Simulation summary

amorphous SiO2 with 4.1 OH per nm², reaction O-H* + O-BF2* → (O)2BF* + HF (later ligand exchange; following O-H* + BF3 → O-BF2* + HF; the grafted B is bonded to one O and one OH of the surface), 1.45 nm² cell
functional: transition-state theory on HSE06-D3(BJ)//r²SCAN+rVV10
remark: r2SCAN+rVV10 missed its lab check on barriers; one patch of a glass that a learned potential made
log10 of the rate constant of crossing the barrier in s⁻¹ (100 °C): -1.4
log10 of the rate constant of crossing the barrier in s⁻¹ (200 °C): 1.5
log10 of the rate constant of crossing the barrier in s⁻¹ (300 °C): 3.3
log10 of the rate constant of crossing the barrier in s⁻¹ (400 °C): 4.7